CuAsO4 (C2/c) was studied in r²SCAN+rVV10, where its formation energy equals -0.98 eV/atom.
GeSb3Se6 (R3) was studied in r²SCAN, from the Fermi surface, where its mean plasma energy ħω_p equals 1.59 eV.
K3Nb(O2)4 (potassium tetraperoxoniobate(V)) (I-42m) was studied in HSE, where its calculated minimum direct energy gap equals 4.77 eV.
Within r²SCAN, Sc12Ni6In (Im-3) (remark: the magnetic order is undecided) is found to have a largest site-resolved magnetic moment of 0.07 Bohr magnetons, a magnetisation μ_0M of 0.07 T, a magnitude of the spin polarization at the Fermi level of 21 % and a FM stabilisation energy against the most favourable competing order of 3 meV per magnetic atom.
Within r²SCAN+rVV10, Rb2Al2Sb2O7 (P-3m1) is found to have a magnetic moment per atom of 0.00 μB per atom.
Within r²SCAN+rVV10, the (010) surface of Bi2Al4O9 (Pbam) is found to have a valence band maximum below the vacuum level of 5.82 eV.
Within GGA-PBEsol, B2 CoGa (Pm-3m) is found to have a K_0 of 202 GPa.
Within r²SCAN, PuTa2Ru3 (P4/mmm) is found to have a magnetic moment per atom of 0.00 μB per atom.
Ca4ZnO5 (I4) was studied in r²SCAN, where its d_h equals 4.8 pC/N, its minimum principal piezoelectric strain coefficient for a field along the polar axis equals -1.5 pC/N, its maximum shear piezoelectric coefficient equals 6.8 pC/N and its highest piezoelectric coupling k² for thickness-shear vibration equals 2.1 %.
Within HSE, RbIn5S8 (C2/m) is found to have a calculated minimum direct energy gap of 2.53 eV.
Within HSE, Ca6Al2O (C2/m) is found to have a phonon mean free path at which the normalized cumulative κ_L reaches 0.5 (BTE with HSE06, T = 300 K) of 6.5 nm and a Γ_4ph/Γ_total of heat-carrying modes (300 K, BTE, HSE06) of 14.3 %.
Within r²SCAN, pyrite-type nickel diselenide is found to have a magnetic moment per atom of 0.00 μB per atom.
Within r²SCAN, the (100) face of TiP (titanium monophosphide) (Fm-3m) is found to have a vacuum work function of 4.16 eV.
BaTiO3 (Amm2) was studied in r²SCAN with independent particles and HSE06's gap, at 589 nm, where its birefringence Δn at 589 nm for a photon energy below the direct gap equals 0.080 and its sub-direct-gap refractive index n(589 nm) equals 2.28.
Within r²SCAN, Zn3BeS4 (R3m) is found to have a κ_ph,a (300 K, r2SCAN BTE) of 19.32 W/mK, a r2SCAN lattice thermal conductivity κ_L in the b direction at room temperature from the phonon Boltzmann equation of 19.32 W/mK, a r2SCAN BTE lattice thermal conductivity along c at room temperature of 16.82 W/mK, a phonon mean free path at 50% cumulative lattice thermal conductivity at room temperature (BTE, r2SCAN) of 156.0 nm, a mean κ_lat at room temperature with no phonon–isotope scattering (r2SCAN phonon BTE) of 19.78 W/mK and a r2SCAN BTE 4ph share of heat-carrying phonon scattering at room temperature of 11.0 %.
Within r²SCAN, A15 V3Pt (Pm-3n) is found to have a root mean square Fermi velocity of 1.86 10⁵ m/s, a plasma frequency along the a axis of 2.63 eV, a plasma frequency along the b axis of 2.63 eV and an ω_p,c of 2.63 eV.